1. Ir(CH3COCHCOCH3)3 adsorbed on the (111) face of iridium, acac: acetylacetonate: rev-vdW-DF2 smallest bond length between C of the adsorbate and Ir of the surface 2.16 Å, smallest bond length between O of the adsorbate and Ir of the surface 2.11 Å, longest C-C bond length in the adsorbate 1.52 Å, length of the longest Ir-O bond within the adsorbed species 2.08 Å, length of the longest C-O bond within the adsorbed species 1.44 Å